{"compound": "free-standing ZrO2 slab (parent phase: polar orthorhombic Pca21, orientation: (011), cation layers: 8)", "system": "polar axis [001], H2O-covered surfaces (1 H2O/38 Å² each)", "method": "one-shot HSE06 on r2SCAN+rVV10 orbitals and geometries", "remark": "not checked against measurements; includes the effect of the field from its faces' net charge; it may have no barrier to the lower form; only metastable", "slab energy in excess of the bulk crystal and free H2O at 0 K, divided by the total area of both surfaces [J/m2]": 0.837, "E_rel w.r.t. monoclinic P21/c bulk and H2O(g) at 0 K [meV per cation]": 309.3}
{"compound": "a free-standing (100) film of 6 cation layers cut from tetragonal (P42/nmc) HfO2", "system": "indexed on a 3.6 × 3.6 × 5.2 Å cell, bare", "method": "LDA on r2SCAN+rVV10 geometries", "remark": "not checked against measurements; the film left that phase as it relaxed, and what it became depends on the search", "slab energy in excess of the bulk crystal divided by the total area of both surfaces [J/m2]": 1.451, "E − E(bulk monoclinic P21/c) [meV per cation]": 669.4, "size of the vacuum-level shift from one face to the other [eV]": 0.00}
{"compound": "a free-standing (111) film of 2 cation layers cut from monoclinic (P21/c) Hf0.5Zr0.5O2", "system": "Hf and Zr in alternate planes, in-plane lattice relaxed, with areas as cut, bare", "method": "one-shot HSE06 on r2SCAN+rVV10 orbitals and geometries", "remark": "not checked against measurements; the film left that phase as it relaxed, and what it became depends on the search", "slab energy in excess of the bulk crystal divided by the total area of both surfaces [J/m2]": 0.856, "E − E(bulk monoclinic P21/c) [meV per cation]": 654.3}